Calculated properties

When SrCaLaNbO6 (Pc) is calculated with r2SCAN, the density is 5.36 g/cm³, the formation energy with respect to competing phases is -10 meV atom⁻¹ and the cohesive energy per atom is 6.50 eV/atom.
We ran DD-RSH-CAM with spin-orbit coupling on SiTe3 (P2_1/c) and found that its calculated DD-RSH-CAM direct–fundamental gap difference E_g,dir − E_g is 0.07 eV.
We ran HSEsol on SrMg3Zn12Te16 (I-4m2) and found that its calculated energy gap is 2.20 eV.
We ran r2SCAN on vanadium(V) oxide (Pnma) and found that its Gibbs free energy of OH adsorption is 1.79 eV, its O₂ evolution overvoltage is 1.25 V, its reaction Gibbs energy ΔG of the OH-to-O step is 2.48 eV and its absolute deviation of the OH* → O* reaction free energy from 1.6 eV is 0.88 eV.
When the (111) surface of Pd9ZnSb2 (P4/mmm) is calculated with PBEsol, the WF is 4.61 eV.
We ran r2SCAN on Zr4CoN2 (Cmcm) and found that its G is 112 GPa and its E-modulus is 277 GPa.
We ran r2SCAN on a (021)-oriented Cu3AsSeS3 surface (Cm) (remark: on the Cu3As side of (021), O next to As, H to S) and found that its r2SCAN E_act for H2O_ads dissociation is 1.25 eV, its activation barrier E_a for dissociative adsorption of H2O(g) calculated with the r2SCAN functional is 0.87 eV, its dissociative chemisorption energy of H2O with fragments on neighbouring sites at the r²SCAN level is 0.50 eV and its transition-state energy E_TS for dissociative adsorption of H2O (r²SCAN) is 0.866 eV.
When Zr3C2 (R-3m) is calculated with r2SCAN, the atomic volume is 15.7 A^3/atom.
We ran r2SCAN on the (100) surface of Cd31MnSe32 (P-1) and found that its γ_surf is 0.30 J m⁻².
We ran r2SCAN on Na4MnO4 (P-1) (remark: the magnetic order is undecided) and found that its highest magnetic moment on any atom is 2.26 Bohr magnetons, its saturation magnetic polarisation J_s is 0.30 T and its energy of the lowest non-ferromagnetic order relative to the ferromagnetic state is 0.0 meV per magnetic atom.
When Ba3Au2 (R-3) is calculated with r2SCAN+rVV10, the calculated energy gap is 0.00 eV.
We ran r2SCAN on KCu3S2 (C2/m) and found that its heat of formation is -0.57 eV/atom.